amorphous Ga90Sn5Zn5 oxide | r²SCAN with HSE06's shift (remark: a learned potential made the glass) | n at 633 nm: 1.895
amorphous Sn67Ga25Hf8 oxide | DFT (r2SCAN) (remark: a learned potential made the glass) | total dielectric constant (electronic + ionic): 14.5
ZrO2-SrO glass (molar ratio 60:40) | r²SCAN+rVV10 (remark: a learned potential made the glass) | density: 4.966 g/cc | E: 95.8 GPa | average cation coordination number: 6.33 | average bond length d_avg: 2.313 angstrom | formation energy per atom: -3.53 eV per atom
Hf0.5Y0.5O1.38N0.24 glass | r²SCAN with HSE06's shift (remark: a learned potential made the glass) | calculated Tauc optical gap: 3.92 eV | n at 633 nm: 2.135
S43Ge34Se23 glass | DFT (r2SCAN) (remark: a learned potential made the glass) | total dielectric constant (electronic + ionic): 7.15
amorphous Si21Sb13Te66 | r²SCAN with HSE06's shift (remark: a learned potential made the glass) | n at 1550 nm: 3.484
ZnO/Al2O3-doped SnO2 glass (11.6 mol% ZnO and 5.8 mol% Al2O3) | DFT (r2SCAN) (remark: a learned potential made the glass) | total dielectric constant (electronic + ionic): 13.6
Ge49Se22S18Te11 glass | r²SCAN with HSE06's shift (remark: a learned potential made the glass) | n at 1550 nm: 3.608
SnO2-Ga2O3-In2O3-WO3 glass (molar ratio 60.3:14.1:14.1:11.5) | r²SCAN with HSE06's shift (remark: a learned potential made the glass) | calculated Tauc optical gap: 2.94 eV | n at 633 nm: 2.041
Ga2O3-doped ZnO glass (13.6 mol% Ga2O3) | r²SCAN with HSE06's shift (remark: a learned potential made the glass) | n at 633 nm: 2.002
B40Ti60 glass | DFT (r2SCAN) (remark: a learned potential made the glass) | density: 4.446 g/cc | average CN: 11.3 | average bond length d_avg: 2.586 angstrom | formation energy per atom: -0.406 eV per atom
SiO2-Al2O3-SrO glass (molar ratio 58.6:14.9:26.4) | r²SCAN with HSE06's shift (remark: a learned potential made the glass) | calculated Tauc optical gap: 6.26 eV | n at 633 nm: 1.559
TiO2-Al2O3-HfO2 glass (molar ratio 45.1:22:32.9) | r²SCAN+rVV10 (remark: a learned potential made the glass) | density: 5.440 g/cc | E: 145 GPa | average cation coordination number: 5.52 | average bond length d_avg: 1.959 angstrom | formation energy per atom: -3.39 eV per atom
Al0.38Hf0.36La0.26O0.67N0.67 glass | r²SCAN with HSE06's shift (remark: a learned potential made the glass) | calculated Tauc optical gap: 3.60 eV | n at 633 nm: 2.247
Si0.67La0.33O0.94N0.6 glass | DFT (r2SCAN) (remark: a learned potential made the glass) | total dielectric constant (electronic + ionic): 13.4
SnO2-Ga2O3 glass (molar ratio 81:19) | DFT (r2SCAN) (remark: a learned potential made the glass) | total dielectric constant (electronic + ionic): 13.3
amorphous Si70Al30 oxynitride with 63% N | r²SCAN+rVV10 (remark: a learned potential made the glass) | density: 3.002 g/cc | E: 204 GPa | average cation coordination number: 4.07 | average bond length d_avg: 1.755 angstrom | formation energy per atom: -1.78 eV per atom
Al2O3-SrO-SiO2 glass (molar ratio 44.9:47.8:7.2) | DFT (r2SCAN) (remark: a learned potential made the glass) | total dielectric constant (electronic + ionic): 10.1
B0.15C0.39H0.46 glass (2.179 g/cc) | r²SCAN with HSE06's shift (remark: a learned potential made the glass; this method failed a lab check: refractive index) | n at 633 nm: 2.382
C0.58H0.42 glass (2.166 g/cc) | r²SCAN+rVV10 (remark: a learned potential made the glass) | E: 230 GPa | average CN: 3.53 | average bond length d_avg: 1.485 angstrom | formation energy per atom: 0.192 eV per atom | pressure: 17 GPa
Te59.9Ge26Se14.1 glass | r²SCAN+D3 (remark: a learned potential made the glass) | formation energy per atom: 0.0151 eV per atom
Co56Si19B15Cr10 glass | DFT (r2SCAN) (remark: a learned potential made the glass) | density: 7.277 g/cc | average CN: 11.9 | average bond length d_avg: 2.438 angstrom | formation energy per atom: -0.0822 eV per atom
Se49Ge30As11Si10 glass | r²SCAN+D3 (remark: a learned potential made the glass) | formation energy per atom: -0.165 eV per atom
amorphous Hf54Al30Si16 oxide | DFT (r2SCAN) (remark: a learned potential made the glass) | total dielectric constant (electronic + ionic): 12.5